| crystal | system | method | remark | result |
|---|---|---|---|---|
| 2H-WSe2 (P63/mmc) substitutionally doped with ruthenium to 6.7×10²⁰ cm⁻³ (4.17% of the tungsten sites) | bulk layered host, neutral dopants in periodic supercell geometry, lattice held at undoped r2SCAN+rVV10 values, site sym. mm2, w/o SOC | LAK on r2SCAN+rVV10 geometries | not checked against measurements; another form is close in energy, and other methods may prefer it | shift of the lowest VBM sublevel (doped − undoped) -0.112 eV; share of the valence-band-edge spectral weight in the lowest split level 80 %; shift caused by doping in the second lowest of the levels split from the top of the valence band 0.304 eV; spectral weight of the second-lowest sublevel of the split valence band edge 14 % |
| In2O3:I (Ia-3, 4.17% of O sites, [I] = 1.9×10²¹ cm⁻³) | periodic neutral impurities, r2SCAN lattice of the undoped host, spin-orbit coupling neglected | TASK on r2SCAN geometries | not checked against measurements | shift of the lowest VBM sublevel (doped − undoped) -0.193 eV; share of the valence-band-edge spectral weight in the lowest split level 12 %; shift caused by doping in the second lowest of the levels split from the top of the valence band -0.094 eV; spectral weight of the second-lowest sublevel of the split valence band edge 10 %; change on doping of the energy of the third-lowest level split off the valence band edge -0.022 eV; spectral weight of the third-lowest level into which the valence band edge splits 50 % |
| 2H-MoSe2 (P63/mmc) with Ti on 4.17% of the Mo sites (6.7×10²⁰ cm⁻³) | bulk layered crystal, periodic array of neutral dopants, at the undoped r2SCAN+rVV10 lattice, no spin-orbit coupling | LAK on r2SCAN+rVV10 geometries | not checked against measurements | shift of the lowest VBM sublevel (doped − undoped) -0.516 eV; share of the valence-band-edge spectral weight in the lowest split level 12 %; shift caused by doping in the second lowest of the levels split from the top of the valence band 0.139 eV; spectral weight of the second-lowest sublevel of the split valence band edge 86 % |
| Ge-substituted BP (F-43m, 1.56% Ge occupancy on the P site, 6.7×10²⁰ cm⁻³) | periodic neutral impurities, r2SCAN lattice of the undoped host, spin-orbit coupling neglected | LAK on r2SCAN geometries | not checked against measurements | shift of the lowest VBM sublevel (doped − undoped) -0.647 eV; share of the valence-band-edge spectral weight in the lowest split level 10 %; shift caused by doping in the second lowest of the levels split from the top of the valence band 0.144 eV; spectral weight of the second-lowest sublevel of the split valence band edge 89 % |
| InAlP2 in the P-4m2 structure with 3.12% substitution of In by Cd (3.4×10²⁰ cm⁻³) | ordered alloy, periodically repeated neutral dopants, lattice constants fixed at the undoped r2SCAN values, no SOC | LAK on r2SCAN geometries | not checked against measurements | shift of the lowest VBM sublevel (doped − undoped) -0.220 eV; share of the valence-band-edge spectral weight in the lowest split level 14 %; shift caused by doping in the second lowest of the levels split from the top of the valence band 0.078 eV; spectral weight of the second-lowest sublevel of the split valence band edge 85 % |
| 2H-WS2 (P63/mmc) substitutionally doped with carbon to 7.7×10²⁰ cm⁻³ (2.08% of the sulfur sites) | ordered uncharged dopants in a bulk layered crystal, r2SCAN+rVV10-optimized lattice of the undoped material, spin-orbit effects ignored | TASK on r2SCAN+rVV10 geometries | not checked against measurements; the valence band edge is ill-defined | shift of the lowest VBM sublevel (doped − undoped) -0.274 eV; share of the valence-band-edge spectral weight in the lowest split level 62 %; shift caused by doping in the second lowest of the levels split from the top of the valence band 0.538 eV; spectral weight of the second-lowest sublevel of the split valence band edge 34 % |
| Zn2SnO4 (P4122) with Sb on 12.5% of the Sn sites (1.5×10²¹ cm⁻³) | periodic array of neutral dopants, at the undoped r2SCAN lattice, no spin-orbit coupling | TASK on r2SCAN geometries | not checked against measurements | shift of the lowest VBM sublevel (doped − undoped) -0.171 eV; share of the valence-band-edge spectral weight in the lowest split level 18 %; shift caused by doping in the second lowest of the levels split from the top of the valence band -0.027 eV; spectral weight of the second-lowest sublevel of the split valence band edge 79 % |